Relaxed structures from a DFT study of the reaction Rh(EtCp)(cod)* + O* → Rh(EtCp)* + cyclo[CH(O)CH2CH2CHCHCH2CH2CH]* on Rh(111) precovered with 7.6 O per nm²

They can include metastable forms and reference structures, such as a clean host or a free molecule. Learned potentials proposed many of the starting structures, and made any amorphous part.

A slab (O12Rh100), relaxed in rev-vdW-DF2 with the first 50 atoms held:
112
Lattice="13.4753 0 0 -6.7377 11.67 0 0 0 27.5" pbc="T T F"
Rh 0 1.556 6
Rh 2.695 1.556 6
Rh 5.39 1.556 6
Rh 8.085 1.556 6
Rh 10.78 1.556 6
Rh -1.347 3.89 6
Rh 1.348 3.89 6
Rh 4.043 3.89 6
Rh 6.738 3.89 6
Rh 9.433 3.89 6
Rh -2.695 6.224 6
Rh 0 6.224 6
Rh 2.695 6.224 6
Rh 5.39 6.224 6
Rh 8.085 6.224 6
Rh -4.043 8.558 6
Rh -1.347 8.558 6
Rh 1.348 8.558 6
Rh 4.043 8.558 6
Rh 6.738 8.558 6
Rh -5.39 10.892 6
Rh -2.695 10.892 6
Rh 0 10.892 6
Rh 2.695 10.892 6
Rh 5.39 10.892 6
Rh 1.348 0.778 8.2
Rh 4.043 0.778 8.2
Rh 6.738 0.778 8.2
Rh 9.433 0.778 8.2
Rh 12.128 0.778 8.2
Rh 0 3.112 8.2
Rh 2.695 3.112 8.2
Rh 5.39 3.112 8.2
Rh 8.085 3.112 8.2
Rh 10.78 3.112 8.2
Rh -1.347 5.446 8.2
Rh 1.348 5.446 8.2
Rh 4.043 5.446 8.2
Rh 6.738 5.446 8.2
Rh 9.433 5.446 8.2
Rh -2.695 7.78 8.2
Rh 0 7.78 8.2
Rh 2.695 7.78 8.2
Rh 5.39 7.78 8.2
Rh 8.085 7.78 8.2
Rh -4.043 10.114 8.2
Rh -1.347 10.114 8.2
Rh 1.348 10.114 8.2
Rh 4.043 10.114 8.2
Rh 6.738 10.114 8.2
Rh 13.468 0.004 10.349
Rh 1.344 2.342 10.337
Rh 9.431 2.34 10.34
Rh 0.007 4.668 10.342
Rh -1.342 7 10.348
Rh 4.043 6.997 10.335
Rh -5.391 9.338 10.348
Rh -0.002 9.333 10.338
Rh 5.389 0.005 10.354
Rh 10.78 0 10.355
Rh 4.039 2.328 10.391
Rh 6.738 2.323 10.39
Rh 12.123 2.338 10.386
Rh 2.709 4.664 10.352
Rh 5.391 4.669 10.377
Rh 8.08 4.664 10.356
Rh 10.772 4.664 10.364
Rh -4.032 6.999 10.374
Rh 1.366 7.004 10.443
Rh 6.763 7.001 10.396
Rh -2.703 9.333 10.402
Rh 2.685 9.338 10.376
Rh 5.382 9.33 10.386
Rh -4.044 11.665 10.351
Rh 1.331 11.654 10.371
Rh 2.612 1.533 12.534
Rh -1.365 8.557 12.549
Rh 5.388 10.906 12.499
Rh 8.139 1.523 12.553
Rh -0.048 1.595 12.607
Rh 10.815 1.608 12.611
Rh -1.337 3.862 12.6
Rh 1.353 3.892 12.551
Rh 9.426 3.877 12.565
Rh -2.642 6.214 12.65
Rh -0.027 6.186 12.563
Rh 5.413 6.266 12.55
Rh 6.731 8.587 12.574
Rh -2.702 10.898 12.56
Rh 5.389 1.56 12.654
Rh 4.038 3.853 12.677
Rh 6.708 3.868 12.659
Rh 2.669 6.202 12.714
Rh 8.062 6.202 12.676
Rh 1.332 8.512 12.673
Rh -4.029 8.607 12.659
Rh 4.082 8.59 12.653
Rh -5.402 10.937 12.676
Rh -0.027 10.898 12.709
Rh 2.723 10.952 12.672
O -3.999 7.016 13.838
O 4.156 6.98 13.848
O 2.711 9.38 13.846
O 5.268 0.001 13.876
O 1.293 0.88 13.881
O 9.468 0.893 13.887
O 5.385 3.094 13.929
O 2.597 4.569 13.887
O 8.139 4.57 13.861
O -1.279 5.371 13.886
O -0.09 9.23 13.856
O 7.985 9.352 13.867
